Ti2MoB4C in R3m
functional: r2SCAN
V/N: 8.9 Å³ per atom

Ba4ZnNi2O9 in P321
functional: r2SCAN+U
calculated density: 6.38 g/cm³

antiperovskite MgNi3C
functional: r2SCAN
V/N: 10.8 Å³ per atom

(001)-oriented TiSeS surface in Pnma
functional: PBEsol
vacuum work function: 5.54 eV